Calculated properties

[PET-MAD, in a cluster expansion on structures that the potential relaxed and DFT didn't] Sc4B3C in R-3m, pair: B C: antisite fraction at 1000 K from an MLIP-based cluster expansion = 0.0 %, ordering energy from an MLIP-based cluster expansion = 264 meV/atom
[PET-MAD, in a cluster expansion on structures that the potential relaxed and DFT didn't] Pt6HgIn5 in Imm2, pair: Hg In: antisite fraction at 1000 K from an MLIP-based cluster expansion = 83.3 %, ordering energy from an MLIP-based cluster expansion = 2 meV/atom
[PET-MAD, in a cluster expansion on structures that the potential relaxed and DFT didn't] ordered LiHg0.5Cd0.5 in Fm-3m, pair: Cd Hg: antisite fraction at 1000 K from an MLIP-based cluster expansion = 50 %, ordering energy from an MLIP-based cluster expansion = -1 meV/atom
[PET-MAD, in a cluster expansion on structures that the potential relaxed and DFT didn't] PdPt2S6 in P3m1, pair: Pd Pt: antisite fraction at 1000 K from an MLIP-based cluster expansion = 66.7 %, ordering energy from an MLIP-based cluster expansion = -8 meV/atom